- bare Si(100), with buckled dimers (p(2×2)), band of the rock of CH3 bonded to N (the 2nd highest in wavenumber of 3 such; one mode per cell) at the reacting site after the step SiMe3(NMe2) → SiMe3* + NMe2*, 1.2 nm² cell: r2SCAN+rVV10 (remark: the product may have lower forms) vibrational frequency in the harmonic approximation 1150 1/cm, harmonic frequency with H replaced by D 918 1/cm
- 4H-silicon carbide, B_Si-Va_C associate, 4H polytype, charge -1, C1 symmetry, local vibrational mode: the 2nd highest of 2, mostly of atoms other than the defect's B, in a phonon gap: PBEsol at r2SCAN's lattice (remark: its lab check passed, but had no case like this) vibrational frequency in the harmonic approximation 692 1/cm
- gaseous OsO3, name: osmium trioxide: ωB97X-D3(BJ) harmonic vibrational wavenumber (mode 1 of 6, in increasing order) 163 1/cm, harmonic vibrational wavenumber (mode 2 of 6, in increasing order) 321 1/cm, harmonic vibrational wavenumber (mode 3 of 6, in increasing order) 322 1/cm, harmonic vibrational wavenumber (mode 4 of 6, in increasing order) 1049 1/cm, harmonic vibrational wavenumber (mode 5 of 6, in increasing order) 1049 1/cm, harmonic vibrational wavenumber (mode 6 of 6, in increasing order) 1101 1/cm
- alpha-cristobalite SiO2 (101) surface carrying 4.9 × 10¹⁴ single silanols/cm², band of the O-H stretch of hydrogen-bonded OH bonded to Si (the higher in wavenumber of 2 such; one mode per cell) at the reacting site after the step O-H* + SiPh(OMe)3 → O-SiPh(OMe)2* + MeOH, lateral cell size 1.6 nm²: r2SCAN+rVV10 (remark: such values missed their lab check in r2SCAN+rVV10; the product may have lower forms) vibrational frequency in the harmonic approximation 3561 1/cm, harmonic frequency with H replaced by D 2598 1/cm
- OH-terminated amorphous HfO2 (6.7 OH nm⁻²), band of the Hf-O stretch of OH bonded to Hf (3 modes per cell), lateral cell size 1.2 nm²: r2SCAN+rVV10 (remark: such values missed their lab check in r2SCAN+rVV10; one small patch, and a learned potential made the glass) intensity-weighted ⟨ν̃_harm⟩ 556 1/cm, harmonic frequency with H replaced by D 540 1/cm
- β-Si3N4(0001) covered with NH2 (6.0 nm⁻²) and NH (6.0 nm⁻²), band of the Si-N stretch of NH2 bonded to Si (mixed with the motion of the slab's own bonds; one mode per cell) at the reacting site before the step N-MoF5* + N2H4 → N-MoF4(NHNH2)* + HF (earlier: MoF6 binds at N-H and loses F as HF; one surface proton had also moved), lateral cell size 1.5 nm²: DFT-PBEsol (remark: such values missed their lab check in r2SCAN+rVV10; less sure, as it couples to atoms that were held) vibrational frequency in the harmonic approximation 849 1/cm
- alpha-alumina in #167, C_O-Cu_i associate, charge -1, C1 symmetry, local vibrational mode: the highest of 2: RPBE at r2SCAN's lattice (remark: its lab check passed, but had no case like this) vibrational frequency in the harmonic approximation 1031 1/cm